Task: estimate the G0W0@ωB97X-D3(BJ)//ωB97X-D3(BJ) result for gaseous SeH(NH2) (name: amidohydridoselenium).
Answer: EB of occupied level 1 (numbered from the HOMO, degenerate levels grouped) 9.3 eV, EB of occupied level 2 (numbered from the HOMO, degenerate levels grouped) 10.6 eV, EB of occupied level 3 (numbered from the HOMO, degenerate levels grouped) 12.6 eV, EB of occupied level 4 (numbered from the HOMO, degenerate levels grouped) 15.3 eV and EB of occupied level 5 (numbered from the HOMO, degenerate levels grouped) 17.2 eV

Q: What does r2SCAN+rVV10 give for the flat-layered hexagonal phase of BeO, with out-of-plane buckling not allowed (stress-free) (remark: not checked against measurements)?
A: The ΔE vs. wurtzite (B4) is 290.6 meV per formula unit.

Q: What does ωB97M-V/C-PCM//B3LYP-D4 give for the breaking of the Si-N bond by F⁻(aq) in silicon nitride modeled as the cluster Si(NH2)2(OH)-NHSiH3 (4 further explicit waters, etchant at 1 mol/L, an alternative to the lowest path found, associative path) (remark: this method missed its lab check; ωB97M-V's Si-N barriers are far below those from measured etch rates)?
A: The Δ‡G at 25 °C (greatest increase from the reactants or any preceding local minimum) is 93.1 kJ/mol.

Task: estimate the r2SCAN on r2SCAN+rVV10 geometries result for a surface Ta atom (bonded to 10 Ta, and to F and Mo of the adsorbate; 0.1 Å above the adsorbate-free surface's top heavy atom; one of 2 alike) beside reacted MoF6 (split into F4Mo (on Ta) and 2 × F (on Ta)) on bare Ta(110) (coverage 0.81 per nm²) (remark: other products may be lower).
Answer: ground-state QTAIM charge of Ta 0.34 e, Bader charge on core-ionised Ta, counting the hole's positive charge -0.40 e and spread of initial-state Ta 4f7/2 binding-energy shifts over like sites (maximum minus minimum) 0.10 eV

Q: What does PBEsol with a finer k-mesh on r2SCAN+rVV10 geometries give for a short-circuited W(110)/wurtzite Al0.67Sc0.33N(0001)/W(110) capacitor (8 cation planes thick, ordered alloy with zigzag chains of the rarer cation, bcc W strained to fit the film, abrupt single-domain model, with 1/3 N added for each outermost cation at its top interface, at the top electrode) (remark: the same calculation in r2SCAN+rVV10 missed its lab check; includes any change in the interface's bonding)?
A: The ΔΦB for electrons (P away from electrode − P toward electrode) is -0.36 eV.

Q: What does rev-vdW-DF2 give for N2H4 adsorbate on Ru(10-15) predosed with 0.6 p-cymene per square nanometre (1.69 nm² cell, cymene: p-cymene) (remark: this method missed its lab check on clean surfaces; the search may have missed a lower arrangement of the layer)?
A: The adsorption energy ΔE_ads (exothermic negative) is -1.92 eV.

Q: What does HSE06 give for Se_C in 4H-SiC (P63mc, hexagonal) (4H polytype, charge +1, spin 1/2, on the hexagonal site of C, about Cs symmetry, nucleus: Si with 3 C at 1.84 Å and 1 Se at 2.35 Å, with the most spin) (remark: the isotropic part lacks core polarization)?
A: The ²⁹Si isotropic hf coupling (Axx + Ayy + Azz)/3 is -63.6 MHz and the anisotropic HF interaction constant b for ²⁹Si (defined by A∥ = a + 2b) is -33.2 MHz.

Task: estimate the HSE06 on r2SCAN geometries result for Ni migration by the vacancy mechanism in HfC (Fm-3m) (on Hf's site, paired with a vacancy of Hf) (remark: not checked against measurements; a lower path may be missing; a hybrid on so coarse a k-mesh is unreliable in a metal; activation energies built on it missed their lab check).
Answer: migration barrier in all three dimensions 5.64 eV

Task: estimate the ωB97M-V//ωB97X-D3(BJ) result for the gas-phase dissociative ionization e⁻ + Pd(MeCp)(allyl) → Pd(MeCp) + allyl⁺ + 2 e⁻ (remark: not checked against measurements; far from the other functionals).
Answer: thermochemical reaction threshold ΔE(0 K) 10.83 eV

Task: estimate the HSE06 result for Mg_Al–C_Al in alpha-Al2O3 (R-3c, rhombohedral) (charge +3, spin 3/2, about C1 symmetry, nucleus: O with 4 Al at 1.88 to 2.07 Å, 4.46 Å from the atom with the most spin) (remark: the ground state is unsure).
Answer: ¹⁷O Fermi contact term -10.4 MHz, anisotropic part b of the ¹⁷O hyperfine interaction (A∥ = a_iso + 2b) -13.0 MHz, nuclear quadrupole coupling constant of ¹⁷O -2.26 MHz, asymmetry parameter η 0.51, Voronoi spin population of the atom 0.228 electrons and l = 0 projected spin population in the atom's PAW sphere 0.006 electrons

Q: What does PBEsol give for Pd_i in periclase (MgO) (in the lowest form on its migration path) (remark: not checked against measurements)?
A: The relaxation volume of the defect with charge 0 is 32.7 Å^3.

Task: estimate the LAK on r2SCAN geometries result for a Zn atom (bonded to 3 O; to 4 O without the defect; 1.84 Å from the defect) at an O vacancy (charge 0; the missing O was bonded to 1 Ga and 3 Zn; nearest metals Zn at 1.4 Å, Zn at 1.8 Å, Zn at 1.8 Å, Ga at 3.2 Å and Zn at 3.2 Å) in amorphous gallium-zinc oxide (1:2 Ga:Zn) (remark: such values missed their lab check; a learned potential made the glass; includes a lasting rearrangement of the glass).
Answer: ⁶⁷Zn C_Q -15.6 MHz

Q: What does HSE06 give for S_O–Hf_Si in alpha-quartz SiO2 (P3221, trigonal) (in its lowest form at each charge) (remark: the supercell may bias an open shell's anisotropy; not checked against measurements)?
A: The linear strain dependence of the formation energy under in-plane biaxial tension on (001), defect charge +1, Fermi level pinned at the valence band edge is -84 meV/%, the strain derivative of the defect formation energy for uniaxial stress along [100] (tensile strain positive), charge state +1, EF at the VBM, minimum over defect orientations is -86 meV/% and the maximum strain derivative of the defect formation energy over orientations, uniaxial tension along [100], charge state +1, Fermi level at the VBM is 47 meV/%.

Q: What does transition-state theory on PBEsol give for Mg/Rh(110) (single adatom) (remark: the same calculation in r2SCAN+rVV10 missed its lab check on barriers)?
A: The adatom hop rate per path along the easy diffusion direction at 25 °C is 1.7e+08 s⁻¹, the adatom hop rate per path along the easy diffusion direction at 100 °C is 1.2e+09 s⁻¹, the adatom hop rate per path along the easy diffusion direction at 250 °C is 1.1e+10 s⁻¹ and the adatom hop rate per path along the easy diffusion direction at 400 °C is 3.7e+10 s⁻¹.

Q: What does HSE06-D3(BJ)//r2SCAN+rVV10 give for the etch step (*Ge)(*GeH)2Ge(OCH3) + H2O(g) → (*Ge)(*GeH)Ge(OCH3)(OH) + *GeH2 (H2O breaking the Ge-Ge chain bond) on Ge(110) surface with each topmost Ge atom bonded to one H atom (1.36 nm² cell) (remark: not checked against measurements)?
A: The reactant adsorption energy (negative if bound) is -0.25 eV and the E(product) − E(separated reactants) is 1.06 eV.

Q: What does r2SCAN give for Si on Al's site next to Si on Al's site in zinc-blende AlAs (F-43m) (charge 0, Cs symmetry, local vibrational mode: the 5th highest of 6 found about its light atoms, mostly of atoms other than the defect's Si and Si, in a phonon gap) (remark: the defect has a further local mode, which wasn't calculated)?
A: The E_kin(atom)/E_kin(mode) for the defect Si farther from its nearest As is 0.02.